Simulation summary

Compound; Symmetry; Case; Functional; Result
Pb2AlNbO6; P4/mmm, No. 123; -; PET-OMat-S (machine-learned potential); "C44 98.80 GPa; νH 0.263; vL (polycrystal) 5.973 km s⁻¹; polycrystalline transverse sound velocity 3.389 km s⁻¹; θD from elastic constants 481.2 K"
ScCo6InN2; P4/mmm, No. 123; -3% (001) biaxial strain; GGA-PBEsol; net magnetization 0.45 Bohr magnetons per atom